monoclinic IrGa2 (C2/m) by r²SCAN => DOS near E_F (about ±0.2 eV) 0.229 states/eV per atom
orthorhombic CdAs2 (Pna21) by LAK => CBM effective mass 0.20 m₀; vs measured: CdAs2 (I4122): electron mass = 0.2 m_e
monoclinic NbMoCo (Cm), at 7.5 gigapascals by HSE => theoretical band gap 0.00 eV
trigonal Ga2NSb (P3m1), shear strain of +3% between the [1-100] and [0001] directions by LDA (remark: doubtful) => E_strained − E_unstrained 1.000 meV atom⁻¹
rhombohedral VWO2 (R-3m) by r²SCAN => volume per atom 10.7 Å^3/atom
rhombohedral Ag5PdAl9 (R3), biaxially strained by +3.6% in the (10-10) plane by HSE12s+SOC => theoretical band gap 0.00 eV
rhombohedral BaNbSb2 (R-3m) by LAK => DOS near E_F (about ±0.2 eV) 0.692 states/eV per atom, average Fermi velocity 3.152 10⁵ m/s
trigonal Nb3TeI7 (P3m1), uniaxial strain ∥ [11-20]: +1.6%, transverse dimensions constant by r²SCANh => theoretical band gap 1.18 eV
trigonal CaPbZn2O2S2 (P3m1), in the unit cell of SrPbZn2O2S2 by rev-vdW-DF2 => theoretical band gap 2.13 eV
O3-NaCoO2 (R-3m), uniaxial [1-100] strain of -0.5% by WC => volume per atom 9.4 Å^3/atom
Pb7Bi3O2 (I4/mmm) by LDA => volume per atom 26.7 Å^3/atom
hexagonal HfNi7 (P-6m2), shear strain of +1.2% between the [1-100] and [0001] directions by GGA-PBEsol => DOS near E_F (about ±0.2 eV) 1.544 states/eV per atom, spin polarization near E_F -42.76 %, largest atomic spin magnetic moment 0.322 μB, E_strained − E_unstrained 0.321 meV atom⁻¹, shearing stress 0.756 GPa
C18H10Cl2 (P-1), at 2 GPa by HSE06+D3(BJ) => theoretical band gap 1.59 eV
stishovite (SiO2) by rSCAN (remark: doubtful: it includes the strain energy of another functional's geometry) => ΔE (vs. P3121 phase) 125.2 meV atom⁻¹
rhombohedral Fe2Sb3 (R-3c), biaxially strained by -0.75% in the (0001) plane by GGA-PBEsol => cell length a 6.313 Å, c-axis length 16.18 Å, theoretical density 8.511 g/cm3, average nearest-neighbour interatomic distance 2.493 Å, min. Fe–1NN distance 2.493 Å, longest Fe–neighbour distance in the first coordination sphere 2.589 Å
cubic BiRuO3 (Pm-3m) by r²SCAN+SOC => DOS near E_F (about ±0.2 eV) 0.643 states/eV per atom, largest atomic spin magnetic moment 0.930 μB, maximum absolute local orbital moment 0.074 μB
orthorhombic In5Zn (Pmma) by HSE => volume per atom 25.2 Å^3/atom
rhombohedral Ge3Pb3C4 (R3m) by SevenNet-l3i5 (machine-learned potential) (remark: doubtful: it relaxed to a cell whose proportions differ from the given one's by over 8%) => C11 -61.96 GPa, C12 235.6 GPa, C13 42.74 GPa, C33 146.9 GPa, C44 -3.15 GPa
trigonal CaYZn2Ga2 (P-3m1), biaxially strained by +2% in the (0001) plane by HSE => theoretical band gap 0.00 eV
orthorhombic Cu2Co2In3Sn (Pmm2), in the unit cell of Cu2Au2In3Sn by PBEsol+DMFT => largest local d moment surviving at long times in the paramagnet 1.066 μB, largest instantaneous d-shell magnetic moment 1.661 μB, m*/m_band 2.898
gamma''-NbNi3, +1.5% biaxial strain in (001), no Poisson relaxation by PET-MAD-S 1.6 (machine-learned potential) => E_strained − E_unstrained 7.779 meV atom⁻¹, average in-plane normal stress (+ tensile, − compressive) 6.700 GPa
tetragonal FeSbO4 (I41md), biaxially strained by -2.4% in the (001) plane by HSE03 (remark: doubtful: the result may have an error that comes from the set-up or the analysis) => largest atomic spin magnetic moment 4.127 μB
tetragonal Al5As4Bi (I-4) by r²SCAN => K_0 69 GPa
monoclinic Al2Ti2O7 (C2/c), uniaxial strain ∥ [001]: +2.25%, transverse dimensions constant by rigid-ion Morse (force field) => E_strained − E_unstrained 4.465 meV atom⁻¹, applied uniaxial stress (σ > 0 for tension) 5.204 GPa